At the TASK level, AgBr5Li4 in R3m shows a calculated electronic band gap of 4.20 eV.

At the MACE-MPA-0 (machine-learned potential) level, LaEuPd6Au4 in Immm shows a ΔE_f of -0.55 eV/atom.